[PBEsol+U] Mg2VO3 in C2/m: highest spin magnetic moment among all atomic sites = 2.551 Bohr magnetons
[PET-OMat-S (machine-learned potential)] hexagonal Mn3Ge, W_Ge defect, on 1 of 6 sublattice sites: ΔE_sub = 1.3 eV
[SOGGA] MnFeGa2 in P4/mmm: density of states within about 0.4 eV of the Fermi energy = 0.702 states/eV per atom, spin polarization near the Fermi level = -44.50 %, highest spin magnetic moment among all atomic sites = 2.672 Bohr magnetons
[HISS] FrRb2TaTe4(0 0 1) surface in I-42m, 9.2 Å thick film: calculated energy gap = 2.4 eV
[GGA-PBEsol] Ni5Ge in Cmmm: volume = 11 Å³ per atom
[r2SCAN+SOC] CaCu3S3 in R-3, Ba_Ca defect, on 1 of 8 sublattice sites: density of states within about 0.4 eV of the Fermi energy = 0.630 states/eV per atom
[HSE] LaCu2Zn2 in I4/mmm, Co_Cu defect, on 1 of 10 sublattice sites: density of states within about 0.4 eV of the Fermi energy = 0.505 states/eV per atom
[PBEsol+D3(BJ)] AgSe2O5 in P-1, Cu_i^0 defect, cell size N_atoms = 32 (remark: doubtful: a label or description may not fit the structure that was computed): net magnetic moment of the simulation cell (spin only) = 0.992 Bohr magnetons, highest spin magnetic moment among all atomic sites = 0.435 Bohr magnetons
[vdW-DF3-opt1] ordered Hf0.4Zr0.4Ti0.2N(1 1 0) surface in I4mm, 9.0 Å thick film: density of states within about 0.2 eV of the Fermi energy = 0.469 states/eV per atom
[r2SCAN+D3(BJ)] KAs(0 0 1) surface in P212121, 17.3 Å thick film: VBM depth below vacuum = 2.0 eV
[r²SCAN] Hf2VS4Se2 in P-3m1, neutral Hf-on-V antisite, 36-atom cell, from the pure elements (remark: doubtful: it includes the strain energy of another functional's geometry): energy of formation = -2.0 eV
[rVV10] NbSnS2Se2 in C2/m: volume = 23 Å³ per atom
[HSE] ordered Sn0.5Ge0.5S0.75Se1.25, Al_Ge defect (next to 2 S and 4 Se) in a sheet, on 1 of 4 sublattice sites: calculated largest gap near EF = 1.083 eV, calculated energy gap between occupied and unoccupied states = 0.000 eV
[GGA-PBEsol] SbSeCl, S_Se defect in a sheet, on 1 of 10 sublattice sites: E_vac − E_CBM = 4.8 eV
[r²SCAN] ordered Sn0.8Ge0.2Te in C2/m: calculated energy gap between occupied and unoccupied states = 0.139 eV
[r2SCAN-L] Ga4AlAs5 in I-4m2, Te substituting for As (site 1 of 3), 1 in 15 (remark: doubtful: it includes the strain energy of another functional's geometry): ΔE_sub = 1.3 eV